| compound | space group | theory | result |
|---|---|---|---|
| Bi1 Rh2 Sn1 | No. 187 | r²SCAN | occupation n_6s per Bi atom 1.7; occupied Bi 6s band center relative to the Fermi level -11.53 eV; occupation n_6p per Bi atom 3.0; occupied Bi 6p band center relative to the Fermi level -3.71 eV |
| Ga1 Pd3 Sb1 | No. 11 | r²SCAN | minimum Pd–Ga interatomic distance 2.43 Å; minimum Pd–Sb interatomic distance 2.58 Å |
| K6Si2O7 | P21/c | r2SCAN shifted to the HSE06 gap | direct absorption onset at α = 1 μm⁻¹ 6.14 eV; calculated excess of the optical onset over the energy gap 0.89 eV; direct absorption onset at α = 10 μm⁻¹ 6.85 eV; coefficient of direct absorption for 589 nm light 0.00 per μm; maximum theoretical PV efficiency for a 0.5-micrometer-thick absorber (direct absorption only) 0.0 % |
| Ba1 Se2 Te1 | No. 21 | r2SCAN+rVV10 | average volume per atom 36 Å3/atom |
| Al1 Br3 N1 S1 | No. 14 | r2SCAN+rVV10 | hole effective mass mh* at 3° to the [101] axis 1.7 m_0; effective mass of holes in the b direction 4.0 m_0; hole effective mass mh* at 14° to the [10−1] axis 4.0 m_0 |
| H3 K2 O8 P1 Se1 | No. 7 | r²SCAN | n-type DOS effective mass 0.72 m_0; effective conduction band density of states (300 K) 1.5e+19 per cm³; energy difference between the first and second conduction bands 1.02 eV; effective mass (holes) 6.2 m_0; valence-band density-of-states effective mass 6.4 m_0; valence band effective density of states Nv at room temperature 4.1e+20 per cm³ |
| CaZn4Al2 | I4/mmm | r²SCAN | C_abs/V of a small sphere in water (400–700 nm) 8.3 μm²/μm³; C_abs/V of a small sphere in water (700–1350 nm) 2.7 μm²/μm³ |
| Hf1 Ir2 Y1 | No. 123 | r²SCAN | formation enthalpy -1.0 eV/atom |